DFT results

Al6P3Sb2As [C2] was studied in PBE+D3(BJ) (remark: doubtful: it includes the strain energy of another functional's geometry), where its ΔH_f equals -0.33 eV/atom.
ScGaN2 [C2] was studied in DFT-PBE, where its ΔH_f equals -0.90 eV/atom.
Within PBE+D3(BJ), WHfS2Se2 [Pm] is found to have a ΔH_f of -0.93 eV/atom.
zinc-blende AlAs [F-43m] was studied in SCAN (remark: doubtful: it includes the strain energy of another functional's geometry), where its ΔH_f equals -0.60 eV/atom. In the lab, it shows a formation enthalpy of -27.8 kcal/mol (298 K).
Within AM05, Ag2TaSbO6 [R-3] is found to have a ΔH_f of -1.40 eV/atom.
Mo2WO9 [P-3m1, trigonal] was studied in DFT-PBE, where its ΔH_f equals -1.97 eV/atom.
Within DFT-PBEsol, HfV2TiO8 [Pm, monoclinic] is found to have a ΔH_f of -2.83 eV/atom.
Within DFT-PBE, LiNbO3-type lithium tantalate (remark: doubtful: it includes the strain energy of another functional's geometry) is found to have a ΔH_f of -2.79 eV/atom. In experiments on LiTaO3 (R3c), the formation enthalpy is -1419.2 kJ/mol, or -2.9418 eV/atom (hexagonal, 298 K).
CdGeBi2 [P-4m2, tetragonal] was studied in DFT (LDA), where its ΔH_f equals 0.16 eV/atom.
Within WC, Ba3SrZr2Sn2O12 [I4mm, tetragonal] (remark: doubtful: it includes the strain energy of another functional's geometry) is found to have a ΔH_f of -3.00 eV/atom.
Within PET-MAD-S 1.6 (machine-learned potential), LaAl4 [I4/mmm, tetragonal] is found to have a ΔH_f of -0.42 eV/atom. In experiments on LaAl4 (β'), the formation enthalpy is -176 kJ/mol.
Within DFT (r2SCAN), LuLa [P-6m2, hexagonal] is found to have a ΔH_f of 0.09 eV/atom.
Na4InVO6 [Cm, monoclinic] was studied in DFT-PBEsol, where its ΔH_f equals -1.92 eV/atom.
Within optB88-vdW, WMoSi4 [C2/m, monoclinic] (remark: doubtful: it includes the strain energy of another functional's geometry) is found to have a ΔH_f of -0.23 eV/atom.
Within DFT-PBEsol, Fe2Ni3 [C2/m, monoclinic] is found to have a ΔH_f of -0.03 eV/atom.
palladium(II) selenide [P6_3/mmc, hexagonal] was studied in BLYP (remark: doubtful: it includes the strain energy of another functional's geometry), where its ΔH_f equals -0.16 eV/atom.
Within DFT (LDA), MgZnSe2 [R3m] (remark: doubtful: it includes the strain energy of another functional's geometry) is found to have a ΔH_f of -0.89 eV/atom.
Within PBE+D3(BJ), In4Sb2AsP [P-42m] is found to have a ΔH_f of -0.09 eV/atom.
Within PET-OMat-S+D3(BJ) (machine-learned potential), BiSbSTe2 [R3m, rhombohedral] is found to have a ΔH_f of -0.20 eV/atom.
Within DFT-PBEsol, MgCdZnCuO4 [Pm] is found to have a ΔH_f of -1.33 eV/atom.
Within DFT (r2SCAN), Ba2Mg3HfZrCo2 [Pm, monoclinic] (remark: doubtful: it includes the strain energy of another functional's geometry) is found to have a ΔH_f of 0.21 eV/atom.
Within DFT (LDA), SbGaSe2Te [C2/m] (remark: doubtful: it includes the strain energy of another functional's geometry) is found to have a ΔH_f of -0.21 eV/atom.
wurtzite cadmium sulfide was studied in PBE+D3 (remark: doubtful: it includes the strain energy of another functional's geometry), where its ΔH_f equals -0.71 eV/atom. When it is measured, the formation enthalpy is -161.9 kJ/mol (hexagonal).
Within DFT-PBE, CuAlNCl [P3m1, trigonal] is found to have a ΔH_f of -0.75 eV/atom.
Ta2Nb2CN3 [Cmm2, orthorhombic] was studied in PET-OMAD-S (machine-learned potential), where its ΔH_f equals -1.13 eV/atom.
BaCuP [P6_3/mmc, hexagonal] was studied in DFT-PBE (remark: doubtful: it includes the strain energy of another functional's geometry), where its ΔH_f equals -0.78 eV/atom.
Within PET-OMAD-S (machine-learned potential), alpha′-Ag3In [Pm-3m, cubic] is found to have a ΔH_f of -0.05 eV/atom.
Within DFT-PBE, TaW3Si8 [Cmmm] (remark: doubtful: it includes the strain energy of another functional's geometry) is found to have a ΔH_f of -0.35 eV/atom.
Within DFT (LDA), AlIn3Ga2P2Sb4 [C2, monoclinic] is found to have a ΔH_f of -0.16 eV/atom.
Within DFT-PBEsol, In2GaAl2Sb5 [Imm2] (remark: doubtful: it includes the strain energy of another functional's geometry) is found to have a ΔH_f of -0.09 eV/atom.
MgZnRh4O8 [F-43m, cubic] was studied in MACE-MPA-0 (machine-learned potential), where its ΔH_f equals -1.22 eV/atom.
Within DFT (r2SCAN), BeHgZnTe3 [Cm] is found to have a ΔH_f of -0.39 eV/atom.